Calculated properties

r2SCAN+SOC run on LuVO₄ (lutetium vanadate) in Cmcm, conduction-band electrons finished: thermoelectric power (TEP) at 900 K with doping of 1e+18 per cubic centimetre = -710 μV K⁻¹, thermoelectric power (TEP) at 900 K with doping of 1e+19 per cubic centimetre = -512 μV K⁻¹, thermoelectric power (TEP) at 900 K with doping of 1e+20 per cubic centimetre = -317 μV K⁻¹, thermoelectric power (TEP) at 900 K with doping of 1e+21 per cubic centimetre = -148 μV K⁻¹
DFT-r2SCAN run on MnScInS₄ in Imma, absolute temperature 600 K finished: lattice component of thermal conductivity (κl) = 2.6 W/(m·K), lattice thermal conductivity without isotope scattering = 2.6 W/(m·K), lattice contribution to the thermal conductivity with 100 nm grains = 1.7 W/(m·K), lattice thermal diffusivity = 1.4 mm²/s, constant-volume heat capacity = 1.86 MJ/(m³ K), anharmonic phonon linewidth as a percentage of phonon frequency (weighted by heat capacity) = 5.4
DFT-r2SCAN run on ThCu2 in P6/mmm finished: formation enthalpy = -0.2 eV per atom
r2SCAN+SOC run on keutschite (AgCu₂AsS₄) (remark: The undoped crystal's own electrons and holes change the coefficient by 10 μV/K or more up to 10¹⁹ per cm³ at 600 K and up to 10²⁰ at 900 K, and the second set's often at heavier doping and lower temperature too. Those values hang on the gap, and on giving electrons and holes the same relaxation time. r2SCAN usually makes a gap too narrow. HSE06 gives these bands a gap of 1.21 eV) finished: σ/τ at zero doping and T = 300 K = 0.00045 ×10¹⁸ per Ω m s, σ/τ at zero doping and T = 600 K = 0.076 ×10¹⁸ per Ω m s, σ/τ at zero doping and T = 900 K = 0.62 ×10¹⁸ per Ω m s
DFT-r2SCAN run on AgBiIn₄S₈ in R3m (remark: signs depend on the cell's orientation) finished: piezoelectric matrix element e15 (stress-charge form) = -0.11 C/m2, piezoelectric matrix element e22 (stress-charge form) = 0.11 C/m2, piezoelectric matrix element e31 (stress-charge form) = -0.08 C/m2, piezoelectric matrix element e33 (stress-charge form) = 0.03 C/m2
DFT-HSE06 run on Cr₂TiO₈ in C2/c finished: optical dielectric constant = 3.71, index of refraction (n) = 1.93, Δn = 0.508, reflectivity below the band gap = 0.100, αel = 17.1 Å³ per formula unit
HSE06+SOC run on Cu₂InAlSe₄ in I4̄ finished: thermopower of the undoped material at 900 K assuming DOS-proportional scattering = -775 μV K⁻¹
HSE06+SOC run on Hf2Se3S3 in Pm, holes finished: thermoelectric power (TEP) at 600 K with doping of 1e+18 per cubic centimetre = 556 μV K⁻¹, thermoelectric power (TEP) at 600 K with doping of 1e+19 per cubic centimetre = 359 μV K⁻¹, thermoelectric power (TEP) at 600 K with doping of 1e+20 per cubic centimetre = 169 μV K⁻¹, thermoelectric power (TEP) at 600 K with doping of 1e+21 per cubic centimetre = 45 μV K⁻¹
r2SCAN+SOC run on Cu2InGaS4 in I-4, electrons (remark: The undoped crystal's own electrons and holes change the coefficient by 10 μV/K or more up to 10¹⁸ per cm³ at 900 K, and the second set's often at heavier doping and lower temperature too. Those values hang on the gap, and on giving electrons and holes the same relaxation time. r2SCAN usually makes a gap too narrow. HSE06 gives these bands a gap of 1.67 eV) finished: thermoelectric power (TEP) at 300 K with doping of 1e+18 per cubic centimetre = -246 μV K⁻¹, thermoelectric power (TEP) at 300 K with doping of 1e+19 per cubic centimetre = -92 μV K⁻¹, thermoelectric power (TEP) at 300 K with doping of 1e+20 per cubic centimetre = -27 μV K⁻¹
DFT-r2SCAN run on Sc₃Cu₄Si₄ in Immm finished: temperature coefficient of resistivity at 300 K = 0.39 % per K, ρ(77 K) = 1.9 micro-ohm cm, 8 nm wire resistivity at 300 K along the best of three axes = 32 micro-ohm cm, current-weighted average electron MFP ⟨ℓ⟩ at 300 K = 18 nm, τ_Drude (300 K) = 29 fs, electronic thermal conductivity LσT at 300 K (Wiedemann–Franz) = 44 W/(m·K)
r2SCAN and HSE06 run on CaHfIrO₆ in P3̄1c finished: wavenumber ν̃ of the most intense IR line = 422 1/cm, integrated molar absorption coefficient of the strongest IR band = 4802 km/mol, total IR intensity = 10465 km/mol, highest polar LO phonon frequency = 717 1/cm
DFT-r2SCAN run on RbHf2(PO4)3 in R-3c finished: total (electronic + ionic) dielectric constant = 9
r2SCAN+SOC run on MgCd₄Se₅ in R3m finished: S_undoped(900 K) = -561 μV K⁻¹
HSE06+SOC run on ReTeS in F-43m, holes finished: thermoelectric power (TEP) at 300 K with doping of 1e+18 per cubic centimetre = 421 μV K⁻¹, thermoelectric power (TEP) at 300 K with doping of 1e+19 per cubic centimetre = 228 μV K⁻¹, thermoelectric power (TEP) at 300 K with doping of 1e+20 per cubic centimetre = 76 μV K⁻¹
r2SCAN+SOC run on NaCu₂NbS₄ in Ama2, valence-band holes finished: thermoelectric power (TEP) at 300 K with doping of 1e+18 per cubic centimetre = 680 μV K⁻¹, thermoelectric power (TEP) at 300 K with doping of 1e+19 per cubic centimetre = 482 μV K⁻¹, thermoelectric power (TEP) at 300 K with doping of 1e+20 per cubic centimetre = 289 μV K⁻¹, thermoelectric power (TEP) at 300 K with doping of 1e+21 per cubic centimetre = 116 μV K⁻¹
DFT-r2SCAN run on P2Te2O9 in Cc finished: Δa/a (%) per 1% ΔV/V = 0.19, axial strain εb (%) at a volume strain of 1% = 0.26, percentage change in lattice constant c for a volume change of 1% = 0.50